With r2SCAN molecular dynamics, we obtain for the recoil ejection of SiCl from the surface of Cl-covered Si$_{0.5}$Ge$_{0.5}$(100)(2×1) (two Cl per dimer, one on each atom) (SiCl given a 8.721 eV kick as a whole normal to and out of the surface, 2 Si-Si and 1 Si-Ge bonds to the surface, Si lying 2.10 Å below the top atom, 1.22 nm² lateral cell, 0 K, one MD run) a ΔE$_{pot}$ at 120.33 fs of 6.49 eV and a ΔE$_{pot}$ at 151.7 fs of 6.41 eV.
With r2SCAN molecular dynamics, we obtain for one impact of a neutral 5 eV Cl atom on clean Si(100)-p(2×2) asymmetric-dimer surface after addition of 13.5 F/nm² (normally incident, aim offset 0.1 Å from the highest Si atom, line passing F (0.8 Å above the top) at 1.30 Å and F (0.6 Å above the top) at 1.50 Å, slab 0 K, depth origin at the host's highest atom, increasing downward, negative above) (remark: one trajectory, not a mean) a ΔE$_{pot}$ at 116.3 fs of 1.92 eV, a ΔE$_{pot}$ at 158.7 fs of 1.93 eV, a ΔE$_{pot}$ at 201.5 fs of 1.71 eV and a ΔE$_{pot}$ at 242.1 fs of 1.35 eV.
Calculations on the recoil ejection of Hf from the surface of initially bare monoclinic HfO2(-111), then modified (O replaced by 2 Cl: 0.8 per nm²) (kick along the outward normal to the Hf atom, which has 5 Hf-O and 2 Hf-Cl bonds to the surface and lies 1.77 Å below the highest atom, 1.31 nm² cell at 0 K, one trajectory after a recoil of 25.53 eV) with r2SCAN molecular dynamics yield a ΔE$_{pot}$ at 107.06 fs of 14.76 eV, a ΔE$_{pot}$ at 143.96 fs of 14.44 eV and a ΔE$_{pot}$ at 184.58 fs of 15.09 eV.
Calculations on the recoil ejection of AlF from the surface of aluminum (100) (clean starting surface, added fluorine coverage 12.6 nm⁻²) (kick along the outward normal to the group AlF as a whole with ligands that it shared with its neighbours, which has 5 Al-F, 2 Al-Al and 1 F-Al bonds to the surface and whose Al lies 1.16 Å below the highest atom, 1.27 nm² cell at 0 K, one trajectory after a recoil of 13.35 eV) with r2SCAN molecular dynamics yield a ΔE$_{pot}$ at 7.27 fs of 2.22 eV, a ΔE$_{pot}$ at 15.98 fs of 3.10 eV, a ΔE$_{pot}$ at 24.77 fs of 3.71 eV, a ΔE$_{pot}$ at 36.08 fs of 5.65 eV, a ΔE$_{pot}$ at 47.72 fs of 6.64 eV and a ΔE$_{pot}$ at 59.19 fs of 5.83 eV.
Calculations on the recoil ejection of NH3 from the surface of initially bare β-Si3N4(10-10), then modified (added HF: 6.8 per nm²) (kick along the outward normal to the group NH3 as a whole, which has no covalent bonds to the surface and whose N lies 0.69 Å below the highest atom, 1.32 nm² cell at 0 K, one trajectory after a recoil of 0.4899 eV) with r2SCAN molecular dynamics (remark: may be off, as the trajectory didn't conserve energy well) yield a ΔE$_{pot}$ at 22.3 fs of 0.08 eV and a ΔE$_{pot}$ at 47.8 fs of 0.21 eV.